Within r²SCAN+rVV10, a surface O atom (bonded to Hf, and to Hf of the adsorbate; 0.7 Å above the adsorbate-free surface's top heavy atom) beside the adsorbed product of the step O-H* + (O)2HfCl2* → (O)3HfCl* + HCl (earlier: HfCl4 binds at O-H and loses Cl as HCl, then the grafted group loses Cl as HCl to another O-H) on hydroxylated monoclinic HfO2(001), with 7.6 bridging OH per nm² (coverage 0.95 per nm²) (remark: the product may have lower forms) is found to have an O-Hf bond distance of 1.99 angstrom and an O–Hf(ads) bond length of 1.95 angstrom.